Compound, System, Method, Remark, Zn 2p XPS binding energy shift vs. the mean over Zn atoms in the defect-free film [eV]
amorphous GaZnO_x (Ga/Zn = 1/1), "Zn atom (with a share of the trapped electrons; neighbours O at 1.93 and 2.16 Å; nearest metal Zn at 2.41 Å; 1.53 Å from the defect) at an O vacancy with one H 2.2 Å away (charge -1; as H on metal; the missing O was bonded to 1 Ga and 3 Zn; the metals nearest to the vacant site are Zn at 1.5 Å, Zn at 1.9 Å, Zn at 2.1 Å, Ga at 2.3 Å and Ga at 3.4 Å)", r²SCAN ΔSCF, "not checked against measurements; a learned potential made the glass; the structure isn't a minimum in HSE06; metals trap two of the electrons; without the cell's charged background, about 0.2 eV higher per unit of positive charge", 0.02